Calculated properties

compound & space group & case & theory & remark & calculated E$_{gap}$ [eV] & experiment \\
\hline
AgCu$_2$Au & P3m1 & -1.2% biaxial strain in the (10-10) plane & DFT (r2SCAN) & - & 0.00 & - \\
wurtzite beryllium monoxide & P6$_3$mc & +3% uniaxial strain along [0001] & DFT (PBE) & - & 7.35 & unstrained BeO (P63mc): band gap 10.4 eV \\
Cr3Ge & Pm-3m & -2.25% biaxial strain in the (111) plane & DFT (PBEsol) & - & 0.00 & unstrained Cr3Ge (A15, Pm-3n): band gap 0 eV (a metal, no gap) \\
ScPb$_2$TaO$_6$ & Amm2 & - & DFT (PBEsol) & - & 2.76 & - \\
ordered Ge$_{0.25}$Si$_{0.75}$ & P$\bar{4}$m2 & -4.5% biaxial strain in the (001) plane, other dimensions held & hybrid DFT (HSE06) & - & 0.49 & - \\
trizinc diarsenide & Ia$\bar{3}$ & -1% biaxial strain in the (001) plane & B3LYP & doubtful: the step to a band edge, which was taken from another method's bands, may not hold here & 0.85 & unstrained Zn3As2 (tetragonal): band gap 0.93 eV (300 K) \\
YScAl$_2$N$_4$ & P2/m & - & revPBE & - & 0.62 & - \\
Cd2SSe & P3m1 & P3m1 order with 17% unlike pairs & HSE06@PBE & - & 1.51 & - \\
MnFe$_3$Ni$_{12}$ & P4/mmm & -1.6% biaxial strain in the (001) plane & DFT (PBEsol) & - & 0.00 & - \\
ordered Mg$_{0.5}$Cd$_{0.5}$S & P3m1 & - & HSE06@PBE & - & 2.85 & - \\
CdVO$_3$ & P4mm & on the lattice of PbVO3 & SCAN & - & 0.00 & - \\
InBiGaAlSb$_4$ & Aem2 & - & DFT-LDA & - & 0.00 & - \\
MgIn$_2$HfO$_6$ & P$\bar{3}$m1 & - & HSE06@PBE & - & 2.98 & - \\
ordered Sn$_{0.5}$Si$_{0.5}$O$_2$ & P2 & - & hybrid DFT (HSE06) & - & 4.01 & - \\
Rb2AgPO4 & P21/m & at 9 GPa & WC & - & 2.56 & - \\
NaLaHf2O6 & P4/mmm & - & PBE0@PBE & - & 6.07 & - \\
rhombohedral Bi2Se3 & R-3m & at 6 GPa & optB88-vdW & doubtful: so small a gap may close between the k-points & 0.03 & Bi2Se3 (tetradymite, R-3m) at ambient pressure: band gap 0.27 eV (298 K) \\
VTaGe4 & Pmc21 & +2% uniaxial strain along [001] & DFT (PBEsol) & - & 0.00 & - \\
ordered MoSSe$_{0.5}$Te$_{0.5}$ & P3m1 & -3% biaxial strain in the (0001) plane, other dimensions held & DFT-LDA & - & 0.25 & - \\
ordered Na$_{0.5}$Li$_{0.5}$Mn$_2$S$_4$ & F$\bar{4}$3m & at 15 GPa & DFT (PBE) & - & 0.00 & - \\
MoRu$_3$ & Imm2 & +1.5% uniaxial strain along [001] & DFT (PBEsol) & - & 0.00 & - \\
MoSeTe & P$\bar{6}$m2 & - & DFT-LDA & - & 0.64 & - \\
GeSi$_2$O$_6$ & C2 & - & rSCAN & - & 5.24 & - \\
Na2TaNbO6 & R-3 & -1% uniaxial strain along [0001] & HSE06@PBE & - & 4.11 & - \\